Simulation summary

Crystal & Symmetry & Functional & Smallest principal value of the phonon-limited resistivity tensor at 300 K [μΩ-cm] & Resistivity anisotropy ρ$_{max}$/ρ$_{min}$ & Line resistivity at 8 nm linewidth and 300 K (square cross-section) [μΩ-cm] \\
\hline
Cl$_{2}$Si$_{3}$Th$_{4}$ & P$\bar{3}$m1 & PBEsol & 46.13 & 96.71 & 62.6 \\